Calculated properties

We ran DFT (r2SCAN) on Ca2Pd7Al12 in P-6, hexagonal and found that its volume is 17 Å³ per atom.

When V6SnSi in Pm-3, cubic is calculated with DFT (r2SCAN), the volume is 14 Å³ per atom.